Calculated properties

Task: estimate the HSE06 on r2SCAN geometries result for an In atom (bonded to 6 O; 3.87 Å from the defect) at an O vacancy holding two H (charge 0; as two H on metals; the missing O was bonded to 3 In and 1 Ga; nearest metals Ga at 2.1 Å, In at 2.2 Å, In at 2.2 Å, In at 2.3 Å and In at 3.6 Å) in amorphous ternary oxide containing indium and gallium in a mole ratio of 3 to 1 (remark: such values missed their lab check, which had only other elements; a learned potential made the glass).
Answer: ¹¹⁵In NQCC (C_Q) 93 MHz

Task: estimate the LC-ωPBE-D3(BJ)/SMD//B3LYP-D4 with no outer waters result for the aqueous conversion of [Ce(C2H6O7P2)(H2O)6]⁺ (capped square antiprismatic, doublet, ligand bound by 1 alcohol OH and 2 phosphoryl O, protonated at coordinated alcohol O and phosphoryl O ×2) to [Ce(C2H6O7P2)(H2O)5]⁺ (capped trigonal prismatic, doublet, ligand bound by 2 phosphoryl O, protonated at alcohol O and phosphoryl O ×2) (balanced by liquid water; ligand, in any protonation state: 1-hydroxyethane-1,1-diphosphonate) (remark: not checked against measurements).
Answer: standard Gibbs energy change at 25 °C -5.7 kJ mol⁻¹

Task: estimate the harmonic transition-state theory on rev-vdW-DF2 result for the reaction SiH2Cl2* → SiH2Cl* + Cl* on Si-terminated tetragonal WSi2(112) precovered with 4.0 N(CH3)2 per nm² (1.24 nm² cell) (remark: this method missed its lab check on clean surfaces' barriers; the barrier may be too high, as the path starts above the reactants' lowest state).
Answer: log10 k_fwd (s⁻¹) at 200 °C 0.6, log10 k_fwd (s⁻¹) at 300 °C 2.5, log10 k_fwd (s⁻¹) at 400 °C 3.8, log10(k_rev/s⁻¹) at 300 °C, per site at unit coverages -3.0 and decadic logarithm of the reactive sticking coefficient at 300 °C in the absence of blocking by the layer -11.0

Q: What does r2SCAN+rVV10 + harmonic transition-state theory on rescaled rev-vdW-DF2 geometries and vibrations give for inward diffusion of F at the Al-terminated θ-CuAl2(001) surface (the most weakly bound atom of an adsorbed layer of 9.6 F atoms/nm² (7 per cell), with the others left on the surface, from its most stable site up to 2.15 Å deep to that 2.15 to 5 Å deep) (remark: not checked against measurements; the layer reconstructs the surface, and other reconstructions may be lower; a whole plane shifted sideways, so it may depend on the slab's size; metastable, as a structure with a displaced host atom lies lower; a lower minimum on the outer side makes the barrier from there higher; the saddle leads to a state with a displaced host atom)?
A: The log10 k (k in s⁻¹) at 200 °C is 4.9, the log10 k (k in s⁻¹) at 300 °C is 6.3 and the log10 k (k in s⁻¹) at 400 °C is 7.3.

Q: What does HISS give for Cu on Ge's site in rutile GeO2 (P42/mnm) (net spin 4 μB at charge +1 and 3 μB at charge 0) (remark: such values missed their lab check)?
A: The photon energy of vertical emission on electron capture at charge +1, if radiative is 3.09 eV and the vertical photoionisation energy for hole release from charge state +1 is 1.95 eV.

Task: estimate the harmonic transition-state theory on rev-vdW-DF2 result for SiHCl₃* → SiCl₃* + H* over RuSi(110) in the CsCl structure type, Ru/Si-terminated, carrying 2.1 TMM/nm² (0.97 nm² cell, tmm: trimethylenemethane) (remark: this method missed its lab check on clean surfaces' barriers; it may split as it lands; a lower path may have been missed; may be too fast, as any rise to the separated fragments isn't counted).
Answer: log10 k_fwd (s⁻¹) at 200 °C 11.0, log10 k_fwd (s⁻¹) at 300 °C 11.1 and log10 k_fwd (s⁻¹) at 400 °C 11.3

Q: What does r2SCAN+rVV10 give for the reaction Ga(CF3COO)2* + F* → Ga vacancy + GaF(CF3COO)2(g) at a top Ga atom (originally bonded to 5 F) on 5-fold site on the GaF₃(011̄2) surface (2.01 nm² surface cell) (remark: not checked against measurements; a state may be metastable)?
A: The E_des of the etch product is 5.58 eV.

Q: What does LDA on r2SCAN+rVV10 geometries give for a shorted capacitor of wurtzite Al0.67Sc0.33N (0001) between Mo(110) electrodes (8 cation planes thick, ordered alloy with zigzag chains of the rarer cation, bcc Mo strained to fit the film, abrupt single-domain model, with Hf in place of all the outermost cations at its top interface, polarized away from the top interface) (remark: not checked against measurements)?
A: The out-of-plane electric field E_film (negative if opposed to the polarization P) is 2.3 MV/cm.

Q: What does r2SCAN molecular dynamics give for the recoil ejection of Br from the surface of reconstructed amorphous Al₂O₃ with OH, then OH replaced by Br at 0.9 per nm² (bromine at a depth of 0.55 Å from the slab's highest atom, attached through 1 Br–Al bond, recoiling perpendicularly outward, 0 K, 1.11 nm² cell) (remark: not checked against measurements; the fragment may still share charge with the slab where its flight was stopped; a learned potential made the glass)?
A: The threshold recoil energy Eth is 6.96 eV and the recoil threshold energy normalised by the frozen-atom removal energy is 1.38.

Q: What does r2SCAN ΔSCF on r2SCAN+rVV10 geometries give for a Hf atom (in Cl4Hf; bonded to 4 Cl, and to 2 F of the surface) of reacted HfCl4 (turned into Cl4FHf (with F from the slab, on F and Ga)) on GaN(10-10), with one F on each top Ga and one H on each top N (surface coverage 1.01 nm⁻²) (remark: not checked against measurements; other products may be lower; less sure for a transition metal in a compound)?
A: The ΔEB(Hf 4f7/2) relative to Hf bound to 4 Cl in HfCl₄(g) is -1.22 eV, the Hf 4f7/2 binding-energy shift excluding final-state relaxation, relative to Hf coordinated to 4 Cl in gaseous HfCl₄ is -0.33 eV and the electronic relaxation part of the hafnium 4f7/2 XPS shift, referenced to Hf attached to 4 Cl in HfCl₄ vapour is -0.89 eV.

Q: What does r2SCAN meta-GGA give for a bismuth–carbon defect pair (Bi_Ge–C_Ge) in diamond-cubic Ge (Fd3̄m, No. 227) (at the measured lattice, charge +1, C3v symmetry, atom: the defect's C, with 3 Ge and 1 Bi as neighbours)?
A: The largest principal self-force constant with all other atoms frozen is 11.6 eV/Å², the middle eigenvalue of the on-site force-constant matrix with all other atoms held fixed is 11.6 eV/Å² and the lowest eigenvalue of the single-atom Hessian (all other atoms frozen) is 9.18 eV/Å².

Task: estimate the HSE06 hybrid DFT result for a silicon–hydrogen defect pair (Si_Hf–Hᵢ) in hafnon (HfSiO₄) (charge +2, spin 1/2, about C1 symmetry, nucleus: O with 1 Si at 1.58 Å, 1 H at 1.81 Å and 1 Hf at 2.10 Å, 2.55 Å from the atom with the most spin).
Answer: local p-channel spin population (PAW-sphere projection) 0.060 electrons

Task: estimate the HSE06 hybrid DFT result for interstitial H near the Al₂O₃/GaAs(001) interface, the GaAs being As-terminated (1.0 Å inside GaAs from interface 2 between its bottom As-terminated (001) surface and Al₂O₃, bound to 1 As in the +1 charge state and 1 As in the -1 state) (remark: one site in one model; a metastable level; this method missed its lab check).
Answer: thermodynamic charge-state transition energy (+1/0) from the valence band top of GaAs 1.09 eV, thermodynamic transition level (+1/0), energy below the conduction band edge of GaAs 0.16 eV, E(+1/0) − EV, with EV of amorphous Al₂O₃ 4.74 eV, depth of the (+1/0) defect level below the conduction band edge of amorphous Al₂O₃ 0.70 eV, thermodynamic charge-state transition energy (0/-1) from the valence band top of GaAs 0.61 eV and thermodynamic transition level (0/-1), energy below the conduction band edge of GaAs 0.64 eV

Q: What does DD-RSH-CAM give for Rh on Mg's site in MgAl2O4 spinel (Fd-3m)?
A: The ZPL position for electron capture by a center of charge +1 is 6.18 eV, the relaxation energy for electron capture in charge state +1 is 1.11 eV, the ⟨ħω⟩ (e⁻ capture, initial q = +1) is 95 meV, the lower bound on the Huang–Rhys factor S for electron capture in charge state +1 is 11.8, the classical electron capture barrier for charge state +1 is 5.77 eV and the photoluminescence peak energy for radiative recombination of a conduction-band electron with the defect in charge state +1 is 5.07 eV.

Q: What does HISS give for a calcium–hydrogen defect pair (Ca_Hf–Hᵢ) in monoclinic HfO₂ (P2₁/c, No. 14) (net magnetization 1 μB (q = -2), 0 μB (q = -3), metastable geometry for q = -2) (remark: one charge is never the lowest (negative U); the pair isn't bound at some charges; the host also self-traps holes; such values missed their lab check)?
A: The vertical optical emission energy, defect to valence band, charge -3 before capture is 1.71 eV and the vertical photoionisation energy for hole release from charge state -2 is 5.93 eV.

Task: estimate the HSE06 hybrid DFT result for a vacancy–hydrogen defect pair (V_Si–Hᵢ) in alpha-quartz SiO₂ (global-minimum configuration found for each charge state) (remark: the supercell may bias an open shell's anisotropy; depends on the cell's size; not checked against measurements).
Answer: ε(+1/0) − E_VBM at ΔV/V = -1.5% (hydrostatic) 2.438 eV, ε(+1/0) − E_VBM at ΔV/V = +1.5% (hydrostatic) 2.353 eV, ε(+1/0) − E_VBM at -2% biaxial (001) strain 2.437 eV, CTL (+1/0) from the valence band edge at -1% strain, [100] uniaxial loading, most favourable orientation 2.400 eV and CTL (+1/0) from the valence band edge at +1% strain, [100] uniaxial loading, most favourable orientation 2.358 eV